Relaxed structures from a DFT study of these cases:
- an O vacancy with added N near the interface of amorphous HfO2 on amorphous In3GaZn2O8
- an O vacancy near the interface of amorphous HfO2 on amorphous In3GaZn2O8

They can include metastable forms and reference structures, such as a clean host or a free molecule. Learned potentials proposed many of the starting structures, and made any amorphous part.

A periodic cell (Ga10Hf40In30NO159Zn20, charge +3), relaxed in r2SCAN:
260
Lattice="11 0 0 0 11 0 0 0 26.6804" pbc="T T T"
O 7.901 0.81 0.023
O 6.15 8.2 -0.002
In 1.675 9.187 0.147
O 3.295 0.117 0.417
N 4.645 0.607 0.392
O 4.214 5.666 0.351
Ga 0.752 3.983 0.748
O 10.31 5.209 0.744
O 3.389 8.173 0.702
O 5.58 10.529 0.751
In 9.481 1.817 1.08
O 0.325 7.698 1.126
Zn 4.877 2.37 1.248
O 6.946 5.114 1.433
Zn 6.775 7.081 1.427
O 8.721 7.378 1.572
In 9.833 9.224 1.828
O 0.487 2.489 1.887
O 0.85 10.135 1.913
Zn 7.068 0.39 2.046
O 1.691 4.959 2.068
In 4.609 9.216 2.129
In 3.581 6.085 2.233
In 1.888 0.917 2.274
In 8.849 5.248 2.308
O 9.069 0.119 2.408
Ga 0.709 6.468 2.469
O 3.507 2.171 2.606
O 6.287 2.154 2.71
O 9.084 3.107 2.762
O 5.291 7.348 2.791
Zn 6.192 4.125 2.934
O 3.203 10.353 3.208
O 2.154 7.241 3.324
O 5.968 10.41 3.43
Zn 4.574 0.772 3.749
O 4.554 4.825 3.728
O 10.401 5.925 3.664
In 0.044 3.368 3.922
O 10.409 9.006 3.938
In 1.623 9.146 3.853
Zn 7.801 2.264 4.041
O 7.566 5.24 4.038
O 0.736 1.212 4.204
Zn 3.439 3.287 4.183
In 10.013 0.018 4.596
In 5.775 6.515 4.747
O 7.405 7.926 4.842
O 8.088 0.578 5.007
In 9.417 7.315 4.962
O 1.803 3.707 5.132
O 3.693 1.542 5.318
In 6.77 9.805 5.33
O 9.8 3.596 5.563
O 7.079 2.999 5.717
Ga 8.074 4.589 5.748
O 3.937 6.911 5.827
O 1.893 9.056 5.886
In 1.615 1.529 6.199
O 4.772 9.768 6.207
In 2.654 5.307 6.346
O 6.4 5.443 6.417
O 10.831 0.231 6.538
O 9.822 8.445 6.642
O 9.118 5.822 6.745
Ga 3.474 8.487 6.665
Ga 4.323 0.49 6.77
Zn 5.556 3.581 6.955
In 7.651 1.383 7.053
Zn 0.446 9.364 7.092
O 7.405 10.325 7.235
O 0.993 5.706 7.425
O 5.581 1.592 7.452
In 10.564 4.126 7.58
O 3.855 4.215 7.557
O 2.748 0.395 7.663
Ga 9.124 7.321 7.893
O 9.103 2.434 8.045
O 0.895 2.461 7.956
Zn 6.395 6.112 8.185
O 3.031 8.201 8.468
In 10.414 0.734 8.576
O 7.519 7.61 8.723
O 6.399 4.126 8.808
Zn 1.366 6.773 9.02
O 0.604 9.903 8.958
O 10.368 7.156 9.226
In 7.05 9.725 9.157
In 2.721 10.113 9.432
Zn 5.427 1.366 9.461
Zn 2.084 2.248 9.451
O 9.964 4.431 9.647
In 4.389 4.507 9.634
O 4.93 10.459 9.599
O 7.319 1.221 9.659
O 9.109 10.116 9.704
In 8.054 3.391 9.774
O 5.332 6.459 9.797
O 4.008 2.51 9.915
O 2.677 5.708 10.147
Ga 10.54 8.882 10.285
O 10.452 1.356 10.521
In 3.714 7.463 10.622
O 2.302 0.656 10.718
Ga 9.757 6.023 10.741
O 1.247 7.903 10.766
In 6.958 7.114 11.147
O 6.556 9.131 11.141
In 8.584 0.634 11.242
O 1.627 3.121 11.195
O 7.983 5.334 11.171
O 9.131 7.758 11.31
O 3.438 9.253 11.56
Ga 5.086 10.186 11.601
In 10.607 3.147 11.701
Zn 0.775 0.458 11.84
O 8.506 2.764 11.77
In 3.572 2.024 11.978
In 2.028 4.965 12.049
O 4.032 4.172 12.059
O 10.836 5.322 12.118
O 10.829 9.766 12.066
O 5.43 0.955 12.211
O 5.194 6.904 12.486
In 1.357 8.411 12.803
Zn 8.053 4.317 12.893
O 8.019 10.72 12.97
In 9.111 8.855 13.106
O 10.799 1.538 13.158
Ga 4.949 5.23 13.216
O 2.237 6.547 13.441
O 2.603 1.046 13.576
O 6.369 4.204 13.719
O 5.162 9.916 13.658
O 1.176 3.956 13.891
O 10.658 7.624 13.914
O 7.639 7.673 13.937
Zn 5.784 8.088 13.997
Hf 6.361 0.451 14.187
O 9.25 4.675 14.354
Hf 0.05 5.704 14.357
Zn 3.359 10.426 14.396
Zn 9.799 0.753 14.697
Hf 1.177 2.104 14.678
O 2.228 8.829 14.726
O 5.179 1.972 15.027
O 4.314 5.359 14.976
O 8.101 0.359 15.349
O 0.513 0.021 15.391
Hf 3.105 7.003 15.381
Zn 8.261 6.764 15.486
O 10.414 2.466 15.666
Hf 5.823 3.933 15.683
O 4.848 8.06 15.693
O 1.498 5.859 15.925
O 2.455 2.443 16.23
O 7.496 2.794 16.243
O 9.992 6.011 16.234
O 5.852 10.816 16.177
Hf 9.223 3.927 16.337
O 6.976 5.457 16.319
O 3.14 10.742 16.38
Hf 1.333 9.776 16.654
Hf 4.343 1.289 16.801
O 7.605 7.967 17.01
Hf 7.794 0.908 17.248
Hf 5.809 8.992 17.243
O 4.723 3.45 17.319
O 2.467 7.83 17.317
O 10.8 8.302 17.334
O 0.076 4.135 17.613
Hf 0.583 6.436 17.643
O 9.515 10.668 17.631
Hf 1.927 3.308 17.93
O 8.547 4.619 18.159
O 5.95 1.328 18.272
O 9.169 2.031 18.263
Hf 7.014 6.023 18.304
O 5.241 7.333 18.335
Hf 9.033 8.802 18.297
O 7.248 10.083 18.493
O 1.319 10.638 18.503
O 3.341 1.919 18.662
O 2.181 5.158 18.817
O 4.611 9.835 18.763
O 0.822 2.098 19.113
Hf 3.527 8.14 19.219
Hf 10.432 0.502 19.267
Hf 5.188 3.022 19.378
Hf 9.923 3.642 19.37
O 5.98 4.827 19.425
O 10.568 5.896 19.474
O 8.258 7.186 19.455
O 1.516 7.636 19.813
O 10.11 9.354 19.921
Hf 6.22 0.028 20.129
Hf 2.533 0.613 20.057
O 6.746 2.261 20.508
Hf 1.329 5.677 20.62
O 4.51 1.094 20.716
O 9.755 1.937 20.69
O 8.6 4.48 20.687
O 2.865 9.656 20.721
O 4.067 7.239 20.936
O 0.656 0.122 21.003
O 0.328 3.989 21.014
O 7.995 10.864 21.013
O 4.213 3.736 21.063
Hf 9.202 6.329 21.11
Hf 0.725 9.02 21.197
O 2.238 1.938 21.659
O 5.872 9.619 21.664
O 0.026 6.909 21.909
Hf 0.243 2.112 21.998
Hf 7.462 3.401 21.96
Hf 4.424 5.538 22.09
O 7.957 7.581 22.074
O 6.378 5.094 22.405
O 2.335 5.721 22.357
Hf 4.048 9.002 22.487
Hf 7.94 9.558 22.467
Hf 4.068 2.174 22.556
O 10.103 9.319 22.735
O 1.954 8.541 22.844
O 3.976 0.022 23.017
O 8.796 5.284 23.068
O 6.129 2.273 23.245
O 8.785 2.574 23.301
O 4.952 7.278 23.36
O 3.999 4.071 23.548
O 0.178 0.778 23.619
O 0.371 3.297 23.73
Hf 7.154 6.538 23.769
Hf 1.313 6.824 23.759
O 7.199 8.596 24.247
O 8.508 10.848 24.228
O 3.095 1.829 24.543
Hf 9.642 4.175 24.533
Hf 10.442 10.116 24.52
Hf 7.458 1.676 24.675
O 3.803 9.113 24.8
O 6.069 0.099 24.88
O 10.932 5.781 24.887
Hf 4.074 0.07 25.041
O 2.818 6.286 24.97
Hf 1.108 1.914 25.073
O 5.737 5.742 25.09
O 0.43 8.295 25.171
O 8.37 6.24 25.43
Hf 3.761 4.306 25.506
O 8.031 3.412 25.58
Hf 4.478 7.32 25.647
Hf 7.241 9.753 25.881
O 0.898 10.963 25.861
O 10.517 2.713 26.141
O 2.041 3.512 26.219
O 5.221 3.172 26.262
Zn 6.678 4.561 26.313
Hf 9.99 7.01 26.272
O 9.261 9.201 26.29

A periodic cell (Ga10Hf40In30NO159Zn20, charge +5), relaxed in HSE06:
260
Lattice="11 0 0 0 11 0 0 0 26.6804" pbc="T T T"
In 1.627 9.306 0.051
O 6.095 8.457 0.231
O 4.144 5.763 0.342
O 3.358 8.344 0.468
O 4.486 10.932 0.5
Ga 0.748 3.959 0.731
O 10.381 5.308 0.664
N 5.406 0.676 0.921
O 6.501 0.169 1.056
In 9.484 1.742 1.064
O 0.264 7.828 1.059
O 0.392 10.641 1.137
Zn 4.789 2.594 1.47
O 6.993 5.222 1.506
Zn 6.794 7.176 1.576
In 9.765 9.352 1.72
In 4.582 9.141 2
O 0.378 2.643 2.08
O 1.666 5.005 2.085
In 8.935 5.212 2.21
O 8.638 7.54 2.183
In 1.601 0.904 2.292
In 3.624 5.983 2.28
Ga 0.753 6.631 2.366
O 9.003 0.189 2.495
O 8.694 3.114 2.517
O 3.261 2.106 2.559
O 5.201 7.354 2.805
O 2.971 10.237 2.793
Zn 7.142 0.764 3.132
O 5.899 2.267 3.096
Zn 6.522 4.071 3.115
O 2.208 7.376 3.174
O 5.703 10.362 3.493
O 10.524 5.853 3.555
Zn 4.224 0.63 3.707
O 4.721 4.83 3.698
In 0.596 3.942 3.817
O 10.478 8.994 3.75
In 1.655 9.188 4.06
O 0.963 0.324 4.215
Zn 3.734 3.2 4.226
O 7.833 5.415 4.177
Zn 8.822 2.582 4.404
In 9.111 7.41 4.424
In 9.94 10.899 4.581
In 5.589 6.557 4.777
O 7.151 7.946 4.946
O 7.996 0.503 4.957
O 2.195 4.046 5.048
O 10.614 2.69 5.118
O 3.451 1.476 5.298
In 6.569 9.807 5.44
O 7.467 3.019 5.692
Ga 7.799 4.771 5.935
O 3.87 6.965 5.913
O 1.816 8.915 6.042
In 1.327 1.399 6.116
O 9.807 8.04 6.309
O 4.614 9.835 6.262
O 6.143 5.386 6.444
In 2.655 5.385 6.545
O 10.627 0.068 6.563
Ga 4.153 0.564 6.792
Ga 3.426 8.505 6.81
In 7.601 1.401 7.092
O 9.085 5.341 7.054
Zn 0.212 9.187 7.061
Zn 5.407 3.594 7.169
O 5.507 1.66 7.321
O 7.297 10.379 7.272
O 0.955 5.637 7.595
O 2.61 0.394 7.699
Ga 9.13 7.106 7.715
In 10.605 4.035 7.84
O 3.773 4.304 7.807
O 0.869 2.378 7.928
O 9.136 2.396 8.023
Zn 6.361 6.071 8.309
O 7.479 7.6 8.334
In 10.346 0.648 8.595
O 3.057 8.179 8.594
O 6.385 4.123 8.855
O 0.482 9.798 8.918
In 6.997 9.522 9.116
Zn 1.3 6.744 9.174
O 10.212 7.099 9.197
Zn 5.407 1.315 9.441
Zn 2.108 2.201 9.399
In 2.614 10.083 9.444
O 7.295 1.332 9.609
O 4.893 10.447 9.567
O 8.982 10.08 9.714
In 8.028 3.382 9.81
O 9.957 4.338 9.817
In 4.373 4.5 9.835
O 4.012 2.479 9.932
O 5.414 6.386 9.97
O 2.702 5.786 10.283
Ga 10.409 8.834 10.283
O 10.368 1.302 10.517
O 2.226 0.634 10.706
In 3.83 7.482 10.659
Ga 9.701 6.019 10.789
O 1.026 7.86 10.803
O 1.592 3.13 11.141
O 6.367 8.97 11.054
In 8.48 0.62 11.203
O 7.959 5.305 11.217
O 9.042 7.75 11.329
In 6.934 7.046 11.509
O 3.348 9.244 11.522
Ga 5.019 10.171 11.56
In 10.578 3.116 11.674
Zn 0.693 0.432 11.828
O 8.47 2.713 11.8
In 3.509 1.981 11.956
O 3.971 4.125 12.098
In 1.963 4.947 12.076
O 10.753 9.756 12.086
O 5.381 0.928 12.172
O 10.787 5.313 12.162
O 5.05 6.882 12.591
In 1.266 8.378 12.804
Zn 8.026 4.235 12.926
O 7.897 10.647 12.893
In 9.072 8.869 13.116
O 10.795 1.555 13.156
Ga 4.84 5.191 13.279
O 2.134 6.532 13.477
O 2.588 1.054 13.576
O 5.097 9.915 13.624
O 6.321 4.239 13.727
O 7.546 7.605 13.802
O 1.153 3.961 13.9
O 10.565 7.627 13.946
Zn 5.704 8.113 14.028
Hf 6.314 0.441 14.143
O 9.18 4.726 14.387
Hf 0.021 5.705 14.362
Zn 3.298 10.409 14.389
Zn 9.796 0.798 14.707
Hf 1.169 2.108 14.667
O 2.161 8.825 14.715
O 5.168 1.974 15.017
O 4.256 5.336 15.032
O 8.08 0.366 15.281
O 0.507 0.059 15.402
Zn 8.206 6.706 15.404
Hf 3.051 7.004 15.386
O 10.4 2.499 15.66
Hf 5.812 3.923 15.685
O 4.794 8.059 15.702
O 1.468 5.845 15.94
O 5.83 10.81 16.132
O 2.453 2.439 16.222
O 7.49 2.791 16.236
O 6.955 5.447 16.337
O 9.971 6.007 16.255
Hf 9.202 3.943 16.351
O 3.118 10.732 16.386
Hf 1.299 9.797 16.66
Hf 4.315 1.286 16.775
O 7.608 7.956 16.951
Hf 7.792 0.903 17.195
Hf 5.816 8.991 17.202
O 4.733 3.442 17.322
O 2.446 7.838 17.304
O 10.792 8.303 17.313
O 0.038 4.117 17.629
Hf 0.556 6.434 17.631
O 9.52 10.672 17.608
Hf 1.881 3.281 17.914
O 5.94 1.325 18.235
O 8.509 4.594 18.18
Hf 9.024 8.803 18.244
O 9.145 2.004 18.285
Hf 6.997 6.024 18.311
O 5.247 7.35 18.316
O 7.245 10.09 18.397
O 1.282 10.64 18.53
O 3.315 1.924 18.645
O 4.657 9.847 18.75
O 2.167 5.113 18.799
O 0.794 2.085 19.143
Hf 3.533 8.171 19.174
Hf 10.383 0.49 19.29
Hf 5.174 3.036 19.341
Hf 9.906 3.621 19.371
O 8.263 7.199 19.434
O 5.925 4.881 19.477
O 10.571 5.877 19.475
O 1.551 7.597 19.786
O 10.132 9.331 19.873
Hf 6.178 0.047 20.014
Hf 2.492 0.658 20.068
O 6.741 2.266 20.454
Hf 1.331 5.628 20.585
O 4.5 1.125 20.671
O 9.714 1.952 20.729
O 8.61 4.507 20.682
O 2.844 9.682 20.656
O 7.988 10.787 20.849
O 4.122 7.335 20.905
O 0.616 0.135 21.043
O 4.159 3.738 21
O 0.318 3.956 21.042
Hf 9.223 6.34 21.087
Hf 0.757 9.01 21.108
O 5.859 9.658 21.628
O 2.221 1.936 21.714
Hf 7.526 3.341 21.905
O 0.068 6.917 21.872
Hf 0.217 2.103 22.036
Hf 4.532 5.559 21.955
O 7.931 7.531 22.071
O 2.421 5.756 22.266
Hf 7.82 9.521 22.319
O 6.449 5.033 22.386
Hf 4.083 8.954 22.427
Hf 4.115 2.268 22.494
O 10.066 9.301 22.652
O 1.999 8.567 22.776
O 3.95 0.067 22.957
O 8.856 5.277 23.073
O 6.197 2.245 23.183
O 8.899 2.563 23.28
O 5.027 7.191 23.271
O 4.133 4.191 23.483
Hf 1.419 6.849 23.639
O 0.445 3.284 23.749
O 0.213 0.73 23.845
Hf 7.166 6.482 23.756
O 8.345 10.738 23.958
O 7.105 8.531 24.275
Hf 10.281 10.086 24.366
O 3.289 2.063 24.48
Hf 9.694 4.179 24.503
Hf 7.556 1.662 24.622
O 4.022 9.122 24.604
O 0.02 5.83 24.763
Hf 4.001 0.106 24.886
O 2.897 6.352 24.896
O 6.039 0.263 25.132
Hf 1.313 1.997 25.092
O 0.459 8.437 25.079
O 5.8 5.781 25.184
O 8.457 6.237 25.43
Hf 3.855 4.359 25.46
O 8.07 3.411 25.55
Hf 4.504 7.377 25.61
O 2.098 0.149 25.765
Hf 7.292 9.759 25.804
Hf 10.125 7.016 26.107
O 8.489 0.67 26.24
O 10.697 2.717 26.234
O 2.129 3.592 26.249
O 9.209 9.039 26.215
O 5.197 3.24 26.435
Zn 6.735 4.549 26.406

A periodic cell (Ga10Hf40In30NO159Zn20, charge +4, net moment 1 μB), relaxed in HSE06:
260
Lattice="11 0 0 0 11 0 0 0 26.6804" pbc="T T T"
O 6.053 8.294 0.018
In 1.649 9.245 0.062
O 4.214 5.701 0.321
O 4.299 10.844 0.522
O 3.332 8.213 0.582
Ga 0.767 3.977 0.72
N 5.417 0.471 0.839
O 10.395 5.319 0.793
In 9.56 1.73 1.089
O 0.341 7.823 1.125
O 6.37 10.581 1.119
O 0.479 10.583 1.245
Zn 5.027 2.344 1.406
O 6.982 5.146 1.43
Zn 6.785 7.102 1.353
O 8.728 7.456 1.538
In 9.84 9.296 1.775
O 0.506 2.554 1.944
O 1.711 4.957 2.026
In 4.62 9.155 1.975
In 3.589 6.007 2.212
In 1.694 0.875 2.336
In 8.87 5.275 2.289
Ga 0.692 6.46 2.351
O 9.062 0.122 2.5
O 3.488 1.945 2.592
O 9.136 3.15 2.718
O 5.263 7.323 2.756
Zn 7.143 0.373 2.857
O 6.381 2.244 2.888
Zn 6.241 4.183 2.975
O 2.902 10.174 2.992
O 2.151 7.147 3.286
O 10.397 6.008 3.614
O 5.685 10.284 3.638
O 4.535 4.776 3.712
Zn 4.228 0.503 3.842
In 0.061 3.403 3.917
O 10.551 9.076 3.87
O 7.588 5.291 4.043
Zn 3.434 3.19 4.106
In 1.683 8.919 4.076
O 0.667 1.204 4.232
Zn 7.967 2.474 4.167
In 5.751 6.554 4.722
In 9.974 10.993 4.656
O 7.395 7.978 4.808
O 8.004 0.566 4.946
In 9.406 7.358 4.894
O 1.833 3.709 5.082
O 3.556 1.435 5.373
O 9.78 3.62 5.519
In 6.69 9.76 5.482
O 7.128 3.071 5.823
Ga 8.046 4.695 5.782
O 3.902 6.929 5.814
O 1.928 9.048 6.05
In 1.56 1.513 6.239
In 2.645 5.284 6.318
O 6.386 5.534 6.407
O 4.746 9.759 6.381
O 10.8 0.24 6.572
O 9.822 8.498 6.553
O 9.156 5.899 6.665
Ga 3.504 8.434 6.803
Ga 4.265 0.495 6.88
Zn 5.564 3.631 6.984
In 7.607 1.422 7.11
Zn 0.412 9.392 7.166
O 7.421 10.382 7.283
O 5.543 1.623 7.449
O 1.006 5.695 7.416
In 10.553 4.143 7.552
O 3.865 4.271 7.557
O 2.695 0.428 7.765
Ga 9.135 7.375 7.831
O 0.877 2.494 7.95
O 9.118 2.429 8.033
Zn 6.405 6.134 8.225
In 10.389 0.767 8.618
O 7.511 7.669 8.591
O 3.034 8.192 8.571
O 6.402 4.162 8.812
Zn 1.343 6.757 9.042
O 0.582 9.942 9.014
O 10.359 7.235 9.179
In 7.047 9.691 9.182
Zn 5.422 1.399 9.494
Zn 2.063 2.253 9.465
O 9.858 4.553 9.521
In 2.707 10.119 9.497
In 4.38 4.526 9.63
O 4.957 10.489 9.594
O 7.318 1.331 9.674
O 9.073 10.159 9.728
In 8.067 3.43 9.775
O 5.342 6.457 9.845
O 3.992 2.546 9.934
O 2.679 5.718 10.162
Ga 10.51 8.895 10.295
O 10.426 1.393 10.553
Ga 9.717 6.045 10.708
In 3.715 7.454 10.653
O 2.288 0.675 10.752
O 1.197 7.886 10.805
O 6.503 9.084 11.134
In 8.554 0.684 11.247
O 1.57 3.134 11.187
O 7.955 5.35 11.186
In 6.907 7.088 11.279
O 9.089 7.766 11.271
O 3.433 9.265 11.514
Ga 5.074 10.195 11.591
Zn 0.738 0.443 11.836
O 8.521 2.804 11.777
In 10.606 3.13 11.846
In 3.541 2.031 11.989
In 1.976 4.968 12.024
O 3.955 4.159 12.101
O 10.79 5.319 12.078
O 10.789 9.754 12.078
O 5.398 0.96 12.203
O 5.097 6.885 12.517
In 1.266 8.37 12.828
Zn 8.007 4.328 12.898
O 7.965 10.714 12.932
In 9.051 8.857 13.065
O 10.774 1.482 13.194
Ga 4.871 5.209 13.248
O 2.142 6.508 13.464
O 2.59 1.06 13.591
O 5.126 9.923 13.642
O 6.319 4.212 13.715
O 7.579 7.634 13.85
O 1.074 3.918 13.854
O 10.562 7.612 13.912
Zn 5.731 8.098 13.991
Hf 6.331 0.447 14.175
O 9.217 4.68 14.353
Hf 0.022 5.698 14.352
Zn 3.313 10.412 14.396
Hf 1.154 2.074 14.696
O 2.183 8.812 14.707
Zn 9.787 0.731 14.754
O 5.16 1.967 15.023
O 4.278 5.35 15.009
O 8.071 0.32 15.334
O 0.518 0.032 15.425
Zn 8.223 6.744 15.43
Hf 3.063 6.996 15.387
O 10.383 2.46 15.677
Hf 5.808 3.915 15.678
O 4.807 8.053 15.68
O 1.465 5.837 15.926
O 2.438 2.442 16.23
O 7.48 2.771 16.23
O 9.97 5.994 16.232
O 5.814 10.811 16.156
Hf 9.193 3.926 16.336
O 6.979 5.428 16.311
O 3.115 10.724 16.391
Hf 1.313 9.769 16.686
Hf 4.315 1.282 16.79
O 7.591 7.945 16.974
Hf 7.778 0.89 17.231
Hf 5.798 8.979 17.213
O 4.723 3.424 17.312
O 2.446 7.825 17.303
O 10.785 8.28 17.326
O 0.038 4.108 17.619
Hf 0.551 6.408 17.637
O 9.508 10.658 17.625
Hf 1.88 3.273 17.933
O 8.519 4.589 18.163
O 5.928 1.312 18.257
O 9.135 1.995 18.29
Hf 7.004 6.012 18.291
O 5.231 7.33 18.312
Hf 9.015 8.792 18.265
O 7.229 10.073 18.422
O 1.287 10.615 18.537
O 3.312 1.91 18.656
O 2.151 5.113 18.805
O 4.635 9.822 18.763
O 0.791 2.064 19.132
Hf 3.527 8.142 19.203
Hf 10.384 0.475 19.297
Hf 5.17 3.025 19.354
Hf 9.899 3.61 19.372
O 5.941 4.845 19.42
O 8.257 7.178 19.429
O 10.558 5.861 19.476
O 1.532 7.587 19.791
O 10.117 9.326 19.885
Hf 6.165 0.021 20.053
Hf 2.488 0.636 20.082
O 6.721 2.258 20.479
Hf 1.311 5.622 20.61
O 4.482 1.096 20.694
O 9.721 1.924 20.715
O 8.595 4.478 20.679
O 2.83 9.659 20.686
O 4.089 7.295 20.924
O 7.958 10.788 20.894
O 0.612 0.111 21.046
O 4.167 3.733 21.015
O 0.311 3.936 21.028
Hf 9.196 6.319 21.096
Hf 0.739 8.983 21.131
O 5.829 9.633 21.647
O 2.208 1.917 21.715
Hf 7.489 3.354 21.933
O 0.035 6.888 21.879
Hf 0.199 2.081 22.043
Hf 4.474 5.545 22.022
O 7.904 7.528 22.047
O 2.366 5.736 22.308
O 6.415 5.053 22.376
Hf 7.802 9.508 22.369
Hf 4.102 2.229 22.516
Hf 4.032 8.961 22.471
O 10.043 9.266 22.657
O 1.947 8.53 22.8
O 3.938 0.034 22.998
O 8.833 5.282 23.065
O 6.169 2.245 23.201
O 8.875 2.554 23.267
O 4.97 7.211 23.314
O 4.087 4.142 23.494
O 0.438 3.287 23.73
Hf 1.347 6.814 23.718
O 0.181 0.734 23.821
Hf 7.158 6.498 23.761
O 8.378 10.756 24.022
O 7.128 8.552 24.234
Hf 10.313 10.046 24.369
O 3.264 2.017 24.495
Hf 9.693 4.177 24.503
Hf 7.535 1.655 24.648
O 3.899 9.096 24.661
O 10.951 5.819 24.874
O 2.835 6.284 24.927
Hf 3.964 0.083 24.956
O 6.022 0.211 25.102
Hf 1.278 1.984 25.084
O 5.76 5.718 25.107
O 0.448 8.384 25.12
O 8.398 6.26 25.428
O 8.061 3.433 25.506
Hf 3.851 4.298 25.475
Hf 4.479 7.328 25.589
O 1.996 0.106 25.74
Hf 7.287 9.77 25.829
O 10.653 2.752 26.189
O 2.117 3.555 26.224
O 9.261 9.156 26.159
Zn 6.704 4.516 26.332
Hf 10 7.051 26.25
O 8.353 0.774 26.361
O 5.208 3.159 26.401
